Computed values

EI fragmentation Ni(CO)(PH3) + e⁻ → [CO]⁺ + Ni(PH3) + 2e⁻ (gas phase) | ωB97M-V//ωB97X-D3(BJ) (remark: not checked against measurements) | thermochemical threshold at 0 K: 16.17 eV
the gas-phase dissociative electron attachment e⁻ + PtH2 → PtH⁻ + H | B2GP-PLYP-D3(BJ)//ωB97X-D3(BJ) (remark: not checked against measurements) | thermochemical threshold at 0 K: 1.53 eV
gas-phase ion-pair formation e⁻ + ZnEt(NHMe) → ZnEt⁻ + NHMe⁺ (rearranged) + e⁻ | B2GP-PLYP-D3(BJ)//ωB97X-D3(BJ) (remark: not checked against measurements) | thermochemical threshold at 0 K: 8.40 eV
gas-phase dissociative ionization e⁻ + IrMe3 → IrMe2⁺ + CH3 + 2 e⁻ | CCSD(T)//ωB97X-D3(BJ) (remark: not checked against measurements; includes a large, rough spin-orbit shift) | thermochemical threshold at 0 K: 10.65 eV
gas-phase dissociative electron attachment e⁻ + Al(nPr)Cl → Al(nPr) + Cl⁻ | B2GP-PLYP-D3(BJ)//ωB97X-D3(BJ) (remark: not checked against measurements) | thermochemical threshold at 0 K: 0.19 eV
EI fragmentation Ta(OH)2 + e⁻ → [OH]⁺ + Ta(OH) + 2e⁻ (gas phase) | PBE0-D3(BJ)//ωB97X-D3(BJ) (remark: not checked against measurements; a ground state's spin is unsure) | thermochemical threshold at 0 K: 18.74 eV
GeCl2(NiPr2)⁺ + Cl + 2e⁻ channel in electron ionization of gaseous GeCl3(NiPr2) | ωB97M-V//ωB97X-D3(BJ) (remark: not checked against measurements) | thermochemical threshold at 0 K: 10.88 eV
reaction CoFCl(g) + e⁻ → CoCl⁻(g) + F(g) | ωB97M-V//ωB97X-D3(BJ) (remark: not checked against measurements) | thermochemical threshold at 0 K: 3.61 eV
TaO(NH2)⁺ + NH2⁻ channel in the electron-impact ion-pair dissociation of gas-phase TaO(NH2)2 | CCSD(T)//ωB97X-D3(BJ) (remark: not checked against measurements) | thermochemical threshold at 0 K: 11.06 eV
gas-phase ion-pair formation e⁻ + MoOCl(NMe2) → MoCl(NMe2)⁺ + O⁻ + e⁻ | B2GP-PLYP-D3(BJ)//ωB97X-D3(BJ) (remark: not checked against measurements; a ground state's spin is unsure) | thermochemical threshold at 0 K: 12.24 eV
the gas-phase dissociative electron attachment e⁻ + SiOI2 → SiOI⁻ + I | r²SCAN-D4//ωB97X-D3(BJ) (remark: not checked against measurements) | thermochemical threshold at 0 K: -0.46 eV
reaction GeH2I(g) + e⁻ → GeH2⁻(g) + I(g) | PBE0-D3(BJ)//ωB97X-D3(BJ) (remark: not checked against measurements) | thermochemical threshold at 0 K: 0.85 eV
the gas-phase dissociative ionization e⁻ + ZrCl4(thf) → ZrCl4 + THF⁺ + 2 e⁻, thf: tetrahydrofuran | B2GP-PLYP-D3(BJ)//ωB97X-D3(BJ) (remark: not checked against measurements) | thermochemical threshold at 0 K: 10.36 eV
gas-phase dissociative electron attachment e⁻ + Ti(NMe2)(OH)2 → Ti(NMe2)(OH) + OH⁻ | B2GP-PLYP-D3(BJ)//ωB97X-D3(BJ) (remark: not checked against measurements) | thermochemical threshold at 0 K: 3.57 eV
reaction MoOFCl(g) + e⁻ → MoOCl(g) + F⁻(g) | r²SCAN-D4//ωB97X-D3(BJ) (remark: not checked against measurements) | thermochemical threshold at 0 K: 2.39 eV
electron-impact ionization of GaH3(NH3)(g) with fragmentation (ion: GaH3⁺ as weakly associated fragments, neutral: NH3, outgoing electrons: 2) | B2GP-PLYP-D3(BJ)//ωB97X-D3(BJ) (remark: not checked against measurements) | thermochemical threshold at 0 K: 10.96 eV
appearance of F⁺ from gaseous RhF2(NH2) under electron impact (co-products: RhF(NH2) + 2 e⁻) | r²SCAN-D4//ωB97X-D3(BJ) (remark: not checked against measurements; a ground state's spin is unsure) | thermochemical threshold at 0 K: 21.37 eV
electron-impact ionization of SnH2(NH2)(g) with fragmentation (ion: SnH2⁺ as weakly associated fragments, neutral: NH2, outgoing electrons: 2) | CCSD(T)//ωB97X-D3(BJ) (remark: not checked against measurements) | thermochemical threshold at 0 K: 9.80 eV
reaction NClBr2(g) + e⁻ → NClBr(g) + Br⁻(g) | B2GP-PLYP-D3(BJ)//ωB97X-D3(BJ) (remark: not checked against measurements) | thermochemical threshold at 0 K: -2.15 eV
H⁻ formation from gaseous HCOF by electron-induced ion-pair dissociation, leaving FCO⁺ | r²SCAN-D4//ωB97X-D3(BJ) (remark: not checked against measurements) | thermochemical threshold at 0 K: 12.95 eV
gas-phase dissociative ionization e⁻ + Zn(tBu)2 → Zn(tBu) + tBu⁺ + 2 e⁻ | PBE0-D3(BJ)//ωB97X-D3(BJ) (remark: not checked against measurements) | thermochemical threshold at 0 K: 8.92 eV
gas-phase dissociative ionization e⁻ + FeCp(SiH3)(CO) → FeCp(CO)⁺ + SiH3 + 2 e⁻ | ωB97M-V//ωB97X-D3(BJ) (remark: not checked against measurements; a ground state's spin is unsure) | thermochemical threshold at 0 K: 8.97 eV
NH2⁻ + Cu DEA channel of gaseous Cu(NH2) | PBE0-D3(BJ)//ωB97X-D3(BJ) (remark: not checked against measurements) | thermochemical threshold at 0 K: 1.85 eV
appearance of O⁺ from gaseous InOBr under electron impact (co-products: InBr + 2 e⁻) | CCSD(T)//ωB97X-D3(BJ) (remark: not checked against measurements) | thermochemical threshold at 0 K: 15.79 eV
the gas-phase dissociative ionization e⁻ + SF3Br → SF2Br⁺ + F + 2 e⁻ | B2GP-PLYP-D3(BJ)//ωB97X-D3(BJ) (remark: not checked against measurements) | thermochemical threshold at 0 K: 11.65 eV
TaFCl3⁺ + F + 2e⁻ channel in electron ionization of gaseous TaF2Cl3 | CCSD(T)//ωB97X-D3(BJ) (remark: not checked against measurements) | thermochemical threshold at 0 K: 12.82 eV
the gas-phase ion-pair formation e⁻ + Ti(iPr)(OMe)3 → Ti(iPr)(OMe)2⁺ (rearranged) + OCH3⁻ + e⁻ | PBE0-D3(BJ)//ωB97X-D3(BJ) (remark: not checked against measurements) | thermochemical threshold at 0 K: 8.89 eV
gas-phase dissociative ionization e⁻ + TaF5(OMe2) → TaF5 + Me2O⁺ + 2 e⁻ | PBE0-D3(BJ)//ωB97X-D3(BJ) (remark: not checked against measurements) | thermochemical threshold at 0 K: 10.59 eV
appearance of Br⁺ from gaseous GaCl2Br under electron impact (co-products: GaCl2 + 2 e⁻) | ωB97M-V//ωB97X-D3(BJ) (remark: not checked against measurements) | thermochemical threshold at 0 K: 15.17 eV
gas-phase dissociative ionization e⁻ + VO(OMe)2 → VO(OMe) + OCH3⁺ (rearranged) + 2 e⁻ | ωB97M-V//ωB97X-D3(BJ) (remark: not checked against measurements; unsure, as CCSD(T) disagrees) | thermochemical threshold at 0 K: 11.27 eV
gas-phase dissociative ionization e⁻ + GeHMe2Cl → GeHMeCl⁺ + CH3 + 2 e⁻ | CCSD(T)//ωB97X-D3(BJ) (remark: not checked against measurements) | thermochemical threshold at 0 K: 10.86 eV
EI fragmentation Ni(PF3)2 + e⁻ → [PF3]⁺ + Ni(PF3) + 2e⁻ (gas phase) | ωB97M-V//ωB97X-D3(BJ) (remark: not checked against measurements) | thermochemical threshold at 0 K: 12.93 eV